Calculated properties

Crystal, Space group, Method, V_zz(Rb) [×10²¹ V/m²], Asymmetry parameter of the electric field gradient at Rb, Rb quadrupolar coupling constant C_Q (absolute value) [MHz], Highest NQR transition frequency for Rb [MHz], V_zz(H) [×10²¹ V/m²], Asymmetry parameter of the electric field gradient at H
Rb2PuHCl6, P-1, r2SCAN+U, -1.12, 0.59, 3.61, 1.91, 0.62, 0.02